Formula  Symmetry  System  Theory  Remark  Isotropic ²⁹Si hyperfine coupling a [MHz]  Axial ²⁹Si hyperfine coupling b (A∥ = a + 2b) [MHz]
4H-carborundum  #186  P–Ti complex (P$_{Si}$–Ti$_{Si}$), 4H polytype, charge 0, spin 1/2, on the quasi-cubic site of Si and the quasi-cubic site of Si, about C1 symmetry, nucleus: Si with 4 C at 1.84 to 1.89 Å, 3.09 Å from the atom with the most spin  PBEsol on HSE06 geometries  the isotropic part lacks core polarization  -25.7  -2.11
diamond cubic Si  Fd-3m  S on Si's site next to Te on Si's site, charge +1, spin 1/2, about Cs symmetry, nucleus: Si with 4 Si at 2.35 to 2.36 Å, 3.87 Å from the atom with the most spin  HSE06  probably depends on the cell's size; sensitive to the k-mesh; the isotropic part lacks core polarization  -18.2  -0.65
beta-trisilicon tetranitride  -  Rh dopant on a Si site (Rh$_{Si}$), charge -1, spin 1, about C1 symmetry, nucleus: Si with 4 N at 1.68 to 1.77 Å, 2.85 Å from the atom with the most spin  DD-PBE0 on HSE06 geometries  the isotropic part lacks core polarization  4.44  -0.73